First-principles data

RbThS2F [P21/m] by r2SCAN+rVV10 → average Bader charge of Rb 0.86 e, average Bader charge of Th 2.49 e, average Bader charge of S -1.28 e, average Bader charge of F -0.79 e